First-principles data

Task: estimate the derived from AMSET without the carriers' screening of phonons (r2SCAN's bands fitted to HSE06's, with spin-orbit coupling), and from the phonons' Boltzmann equation (r2SCAN) result for the thallium rhodium sulfide TlRh₅S₈ (#2) (temperature: 300).
Answer: peak p-type ZT at 600 K with the lattice thermal conductivity scaled from 300 K 0.46

Task: estimate the derived from AMSET without the carriers' screening of phonons (r2SCAN's bands fitted to HSE06's, with spin-orbit coupling), and from the phonons' Boltzmann equation (r2SCAN) result for InZnSbTe (#29) (temperature: 300).
Answer: peak p-type ZT at 600 K with the lattice thermal conductivity scaled from 300 K 0.24

Task: estimate the derived from AMSET without the carriers' screening of phonons (r2SCAN's bands fitted to HSE06's, with spin-orbit coupling), and from the phonons' Boltzmann equation (r2SCAN+rVV10) result for AgCuAsP₃ (#14) (temperature: 300).
Answer: peak p-type ZT at 600 K with the lattice thermal conductivity scaled from 300 K 2.18

Task: estimate the derived from AMSET without the carriers' screening of phonons (r2SCAN's bands fitted to HSE06's, with spin-orbit coupling), and from the phonons' Boltzmann equation (r2SCAN) result for Cu3HgZn2GaSiTe8 (P2).
Answer: peak p-type ZT at 600 K with the lattice thermal conductivity scaled from 300 K 0.69

Q: What does derived from AMSET without the carriers' screening of phonons (r2SCAN's bands fitted to HSE06's, with spin-orbit coupling), and from the phonons' Boltzmann equation (r2SCAN+rVV10) give for the lithium copper antimonide Li₂CuSb (#216) (temperature: 300)?
A: The peak p-type ZT at 600 K with the lattice thermal conductivity scaled from 300 K is 0.55.

Q: What does derived from AMSET without the carriers' screening of phonons (r2SCAN's bands fitted to HSE06's, with spin-orbit coupling), and from the phonons' Boltzmann equation (r2SCAN+rVV10) give for the calcium lanthanum telluride CaLa₂Te₄ (#122)?
A: The peak p-type ZT at 600 K with the lattice thermal conductivity scaled from 300 K is 0.51.

Q: What does derived from AMSET without the carriers' screening of phonons (r2SCAN's bands fitted to HSE06's, with spin-orbit coupling), and from the phonons' Boltzmann equation (r2SCAN+rVV10) give for PtRh₃Y₄SbTe₃ (#160) (temperature: 300)?
A: The peak p-type ZT at 600 K with the lattice thermal conductivity scaled from 300 K is 0.78.

Q: What does derived from AMSET without the carriers' screening of phonons (r2SCAN's bands fitted to HSE06's, with spin-orbit coupling), and from the phonons' Boltzmann equation (r2SCAN+rVV10) give for SnSb2Te4 (P63mc) (temperature: 600, bands: hse06, carriers: holes, doping: 19)?
A: The peak p-type ZT at 600 K with the lattice thermal conductivity scaled from 300 K is 0.59.

Q: What does derived from AMSET without the carriers' screening of phonons (r2SCAN's bands fitted to HSE06's, with spin-orbit coupling), and from the phonons' Boltzmann equation (r2SCAN) give for the cadmium zinc antimonide CdZn₂Sb₃ (#14) (temperature: 300)?
A: The peak p-type ZT at 600 K with the lattice thermal conductivity scaled from 300 K is 1.22.

Q: What does derived from AMSET without the carriers' screening of phonons (r2SCAN's bands fitted to HSE06's, with spin-orbit coupling), and from the phonons' Boltzmann equation (r2SCAN+rVV10) give for CuTeSeI (#14) (temperature: 300)?
A: The peak p-type ZT at 600 K with the lattice thermal conductivity scaled from 300 K is 0.81.

Q: What does derived from AMSET without the carriers' screening of phonons (r2SCAN's bands fitted to HSE06's, with spin-orbit coupling), and from the phonons' Boltzmann equation (r2SCAN) give for InCdHgCuTe₄ (#82) (temperature: 300)?
A: The peak p-type ZT at 600 K with the lattice thermal conductivity scaled from 300 K is 0.71.

Q: What does derived from AMSET without the carriers' screening of phonons (r2SCAN's bands fitted to HSE06's, with spin-orbit coupling), and from the phonons' Boltzmann equation (r2SCAN) give for Au₃Zn₂CuSi₂Te₈ (#81) (temperature: 600, bands: hse06, carriers: holes, doping: 19)?
A: The peak p-type ZT at 600 K with the lattice thermal conductivity scaled from 300 K is 2.69.

Q: What does derived from AMSET without the carriers' screening of phonons (r2SCAN's bands fitted to HSE06's, with spin-orbit coupling), and from the phonons' Boltzmann equation (r2SCAN) give for the magnesium niobium oxide MgNb₄O₁₀ (#1)?
A: The peak p-type ZT at 600 K with the lattice thermal conductivity scaled from 300 K is 0.060.

Q: What does derived from AMSET without the carriers' screening of phonons (r2SCAN's bands fitted to HSE06's, with spin-orbit coupling), and from the phonons' Boltzmann equation (r2SCAN+rVV10) give for In₅As₃Se₃ (#25)?
A: The peak p-type ZT at 600 K with the lattice thermal conductivity scaled from 300 K is 0.26.

Task: estimate the derived from AMSET without the carriers' screening of phonons (r2SCAN's bands fitted to HSE06's, with spin-orbit coupling), and from the phonons' Boltzmann equation (r2SCAN+rVV10) result for Cu2HfSe3 (C2/m) (temperature: 300).
Answer: peak p-type ZT at 600 K with the lattice thermal conductivity scaled from 300 K 0.43

Q: What does derived from AMSET without the carriers' screening of phonons (r2SCAN's bands fitted to HSE06's, with spin-orbit coupling), and from the phonons' Boltzmann equation (r2SCAN) give for InO (I4/mmm)?
A: The peak p-type ZT at 600 K with the lattice thermal conductivity scaled from 300 K is 0.050.

Q: What does derived from AMSET without the carriers' screening of phonons (r2SCAN's bands fitted to HSE06's, with spin-orbit coupling), and from the phonons' Boltzmann equation (r2SCAN+rVV10) give for ordered Mg₀.₂Cd₀.₈Se (#82)?
A: The peak p-type ZT at 600 K with the lattice thermal conductivity scaled from 300 K is 0.22.

Task: estimate the derived from AMSET without the carriers' screening of phonons (r2SCAN's bands fitted to HSE06's, with spin-orbit coupling), and from the phonons' Boltzmann equation (r2SCAN+rVV10) result for BaCaCd2Sn2P4 (R3m) (temperature: 300).
Answer: peak p-type ZT at 600 K with the lattice thermal conductivity scaled from 300 K 0.53

Q: What does derived from AMSET without the carriers' screening of phonons (r2SCAN's bands fitted to HSE06's, with spin-orbit coupling), and from the phonons' Boltzmann equation (r2SCAN+rVV10) give for AlAgGeTe₄ (#82) (temperature: 300)?
A: The peak p-type ZT at 600 K with the lattice thermal conductivity scaled from 300 K is 0.35.

Task: estimate the derived from AMSET without the carriers' screening of phonons (r2SCAN's bands fitted to HSE06's, with spin-orbit coupling), and from the phonons' Boltzmann equation (r2SCAN+rVV10) result for the sodium magnesium silicide Na₂MgSi (#216).
Answer: peak p-type ZT at 600 K with the lattice thermal conductivity scaled from 300 K 1.42

Task: estimate the derived from AMSET without the carriers' screening of phonons (r2SCAN's bands fitted to HSE06's, with spin-orbit coupling), and from the phonons' Boltzmann equation (r2SCAN+rVV10) result for BiIrS (P213) (temperature: 300).
Answer: peak p-type ZT at 600 K with the lattice thermal conductivity scaled from 300 K 0.31

Q: What does derived from AMSET without the carriers' screening of phonons (r2SCAN's bands fitted to HSE06's, with spin-orbit coupling), and from the phonons' Boltzmann equation (r2SCAN+rVV10) give for Ag3TaTe4 (P-43m) (temperature: 300)?
A: The peak p-type ZT at 600 K with the lattice thermal conductivity scaled from 300 K is 0.87.

Task: estimate the derived from AMSET without the carriers' screening of phonons (r2SCAN's bands fitted to HSE06's, with spin-orbit coupling), and from the phonons' Boltzmann equation (r2SCAN+rVV10) result for the cesium indium telluride CsIn₅Te₈ (#3) (temperature: 300).
Answer: peak p-type ZT at 600 K with the lattice thermal conductivity scaled from 300 K 0.76

Q: What does derived from AMSET without the carriers' screening of phonons (r2SCAN's bands fitted to HSE06's, with spin-orbit coupling), and from the phonons' Boltzmann equation (r2SCAN) give for ordered Hg₀.₅Zn₀.₅Te (#160) (temperature: 300)?
A: The peak p-type ZT at 600 K with the lattice thermal conductivity scaled from 300 K is 0.49.

Task: estimate the derived from AMSET without the carriers' screening of phonons (r2SCAN's bands fitted to HSE06's, with spin-orbit coupling), and from the phonons' Boltzmann equation (r2SCAN+rVV10) result for ordered HgAs₀.₅P₁.₅ (#4) (temperature: 600, bands: hse06, carriers: holes, doping: 19).
Answer: peak p-type ZT at 600 K with the lattice thermal conductivity scaled from 300 K 1.36

Q: What does derived from AMSET without the carriers' screening of phonons (r2SCAN's bands fitted to HSE06's, with spin-orbit coupling), and from the phonons' Boltzmann equation (r2SCAN+U) give for the cesium copper oxide CsCu₃O₂ (#164) (temperature: 300)?
A: The peak p-type ZT at 600 K with the lattice thermal conductivity scaled from 300 K is 0.35.

Q: What does derived from AMSET without the carriers' screening of phonons (r2SCAN's bands fitted to HSE06's, with spin-orbit coupling), and from the phonons' Boltzmann equation (r2SCAN+rVV10) give for AlCdSbSe (#160) (temperature: 300)?
A: The peak p-type ZT at 600 K with the lattice thermal conductivity scaled from 300 K is 0.12.